DFT results

Q: What does r²SCAN+rVV10 give for the isolated Ir adatom on Os(0001) at an A step (square microfacet)?
A: The E(step foot) − E(terrace) is -1.556 eV.